A C atom (bonded to F and 2 C, and to Hf of the surface) of intact adsorbed hexafluorobutadiene on clean monoclinic HfO2(001) surface (adsorbed at a surface density of 0.95 × 10¹⁴ per cm²) was studied in HSE06 ΔSCF on r2SCAN+rVV10 geometries (remark: its lab check passed, but had no case like this; the surface is metastable, as it has a lower form; at best metastable, as a reacted form is lower; a bond of the surface opens), where its C 1s BE (vs. E_vac of the adsorbate-free surface, one-point calibration to experiment) equals 292.07 eV.

A Li interstitial defect adjacent to a substitutional C impurity at the O site in low quartz (SiO2) (lowest-energy configuration for each charge state) was studied in HSE06 hybrid DFT (remark: not checked against measurements), where its transition level ε(−/0) measured from the VBM equals 4.31 eV, its pressure coefficient of the (0/-1) charge transition level with respect to the valence band edge equals 8 meV/GPa and its d[EC − ε(0/-1)]/dP equals 98 meV/GPa.

Within HSE06 hybrid DFT, a substitutional Ti impurity at the Ga site in monoclinic Ga2O3 (charge 0, spin 1/2, on the Ga site with 6 O at a mean 2.00 Å, about Cs symmetry, nucleus: O with 2 Ga at 1.82 to 1.93 Å and 1 Ti at 2.01 Å, 2.01 Å from the atom with the most spin, mean of 2 alike) is found to have a ¹⁷O principal hyperfine coupling constant (smallest in magnitude) of 0.77 MHz, an intermediate-magnitude principal value of the ¹⁷O hyperfine tensor of 6.61 MHz, a largest-magnitude principal value of the ¹⁷O hyperfine tensor of 8.25 MHz and a core spin-polarisation contribution to A_iso(¹⁷O) of -0.23 MHz.

An added B atom (bonded to 3 Si at 2.03 to 2.09 Å; 1.1 Å into the Si from the interface) at a Si dangling bond (backed by three Si, a model of the Pb1 centre) with B in place of the Si (charge 0; 1.1 Å into the Si from the interface) in a stack of SiO2 layer on the (001) surface of silicon was studied in HSE06 hybrid DFT (remark: one small model of the interface), where its ground-state IAO charge of B equals -0.50 e.

the reaction Al(CH3CH(CH2)CH3)2(acac)* → Al(CH3CH(CH2)CH3)(acac)* + CH3CH(CH2)CH3* on Al/Cu-terminated θ-CuAl2(101) (acac: acetylacetonate) was studied in optB88-vdW//rev-vdW-DF2 (remark: this method puts whole depositions too far uphill), where its energy of reaction with all species adsorbed separately equals -0.71 eV.

Within PBEsol on HSE06 geometries, a substitutional Hf impurity at the Al site adjacent to a substitutional Hf impurity at the Al site in AlN (charge -1, spin 1/2, about Cs symmetry, nucleus: Al with 4 N at 1.77 to 1.90 Å, 3.32 Å from the atom with the most spin) is found to have an aluminum-27 nuclear quadrupole coupling eQV_zz/h of -4.73 MHz and a site spin magnetisation (Voronoi-cell integration) of 0.009 electrons.

A C atom (bonded to 3 H and Ga) of intact adsorbed GaMe3 on clean, distorted cubic TaN(100) surface (adsorbed at a surface density of 0.65 × 10¹⁴ per cm²) was studied in PBEsol ΔSCF on r2SCAN+rVV10 geometries (remark: not checked against measurements; the thin slab distorts; the surface is metastable, as it has a lower form; the slab is probably too thin, so it may be 0.4 eV off), where its EB(C 1s) + Φ(adsorbate-free surface) − EB(C 1s, C bonded to 3 H and Ga in gas-phase GaMe3) equals -1.73 eV.

Within r2SCAN meta-GGA, a Ga atom (bonded to 4 O; to 5 O without the defect; 2.39 Å from the defect) at an O vacancy holding one H (charge +1; as H on metal; the missing O was bonded to 3 Ga and 1 Zn; nearest metals Ga at 1.8 Å, Ga at 2.0 Å, Ga at 2.4 Å, Zn at 2.6 Å and Ga at 3.6 Å) in a-In–Ga–Zn–O with cation ratio In:Ga:Zn = 1:4:1 (remark: not checked against measurements; a learned potential made the glass; without the cell's charged background, about 0.2 eV higher per unit of positive charge; with the core hole its sign may differ) is found to have an initial-state gallium 1s core-electron binding energy minus its mean value in the film without defects of 0.30 eV and a defect-induced initial-state shift in the Ga 1s binding energy of the same atom of 0.34 eV.